Crystal & Symmetry & System & Functional & Result \\
\hline
FeS & Pnma & - & PET-OMat-S (machine-learned potential) & ΔE relative to P63/mmc -54.99 meV/atom \\
NiCuAl5 & Cm & - & SevenNet-l3i5 (machine-learned potential) & mean atomic volume 14 A^3/atom \\
GeIn2Te4 & - & 2D sheet & DFT-LDA & average DOS within approximately ±0.2 eV of the Fermi level 0.247 states/eV per atom \\
Pb3ZrTi2O9 & P4mm & +2.4% biaxial strain in the (100) plane & HSE06 hybrid DFT & theoretical E_g^dir 3.805 eV \\